Calculations on monoclinic F1 K5 O27 V10 (space group Pm) with r²SCAN yield a clamped-ion permittivity ε_∞ computed with the r2SCAN functional of 3.92.
With r2SCAN+rVV10, we obtain for tetragonal SrSe₃ (strontium selenide) (space group P4/n) (temperature: 300) a lattice thermal conductivity along the most conductive direction at 300 K (BTE, r2SCAN) of 1.12 W m⁻¹ K⁻¹, an average LTC at 300 K excluding isotope scattering, from r2SCAN Boltzmann transport calculations of 0.91 W m⁻¹ K⁻¹, a 4-phonon to total scattering rate ratio for heat-carrying modes (phonon BTE, r2SCAN, 300 K) of 8.7 %, a phonon mean free path at which the normalized cumulative κ_L reaches 0.5 (BTE with r2SCAN, T = 300 K) of 10.4 nm, an a-axis lattice thermal conductivity at 300 K (r2SCAN, phonon BTE) of 0.80 W m⁻¹ K⁻¹ and a lattice thermal conductivity along the b axis at 300 K (BTE, r2SCAN) of 0.80 W m⁻¹ K⁻¹.
Calculations on monoclinic Ga3 In1 Mg4 Sb4 Se4(214) (space group Pm) with r2SCAN+rVV10 yield a surface energy per unit area of 0.61 J/m2.
Calculations on cubic diiridium phosphide (space group Fm3̄m) with r²SCAN yield a formation energy from the elements of -0.47 eV atom⁻¹.
Calculations on the (001) surface plane of tetragonal LiHgTaS₄ (lithium mercury tantalum sulfide) (space group I4̄) with r2SCAN+rVV10 (remark: may be polar) yield a surface energy per unit area of 0.80 J/m2.
With r2SCAN+rVV10, we obtain for cubic Ba2 Br1 Sb1 (space group Fd3̄m) a magnetic moment per atom of 0.00 Bohr magnetons per atom.
With r2SCAN+rVV10, we obtain for Sn3Te2Se (space group Pnma) a bulk modulus B_0 of 27 GPa.
With r2SCAN, at 300 K with vibrations, we obtain for Cs₂KFeF₆ double perovskite a r2SCAN volume at 300 K including vibrational effects of 18.96 Å³/atom.